Q: What does r2SCAN+rVV10 give for the reaction [C2H3O2]* + TiCl4 → Cl* + [C2H3O2]TiCl3* at a full inhibitor layer of acetic acid (bound by AcOH → C2H3O2* + ½ H2; 5.6 per nm²) on TiN(100) (clean surface) (1.78 nm² cell) (remark: an unconfirmed saddle)?
A: The shorter forming-or-breaking Ti-O distance at the TS is 1.90 angstrom, the longer reacting Ti–O bond distance at the saddle point is 4.72 angstrom, the shorter forming-or-breaking Cl-Ti distance at the TS is 2.45 angstrom and the longer reacting Cl–Ti bond distance at the saddle point is 2.82 angstrom.

Task: estimate the r2SCAN+rVV10 result for the reaction [C2H3O2]* + TiCl4 → Cl* + [C2H3O2]TiCl3 at a full inhibitor layer of acetic acid (bound by AcOH + NH2* → C2H3O2* + NH3; 4.3 per nm²) on amorphous Si3N4 with 4.3 NH2 and 4.3 NH per nm² (1.16 nm² cell) (remark: one patch of a glass that a learned potential made; the slab has a lower form).
Answer: transition-state Ti–O distance (reacting atoms) 2.56 angstrom, transition-state Cl–Si distance (reacting atoms) 3.59 angstrom, transition-state Ti–Cl distance (reacting atoms) 2.24 angstrom and transition-state O–Si distance (reacting atoms) 2.03 angstrom